Calculated properties

AlAsO3 (R-3), orbitals: Al As O; DFT-r2SCAN; share of O p at the top of a free layer's filled states 65 %; share of Al s at the bottom of a free layer's empty states 0.0 %; share of Al p at the bottom of a free layer's empty states 3 %; share of As s at the bottom of a free layer's empty states 0.0 %; share of As p at the bottom of a free layer's empty states 61 %; share of O s at the bottom of a free layer's empty states 11 %